DFT results

| formula | symmetry | method | remark | result |
|---|---|---|---|---|
| GaIn3SeS3 | No. 6 | DFT (r2SCAN) | without LO-TO splitting | top zone-centre optical mode 344 cm^-1 |
| Pt4GeSi | No. 99 | r2SCAN+rVV10 | - | electronic density of states near the Fermi level (within about 0.2 eV) 0.201 states/eV per atom |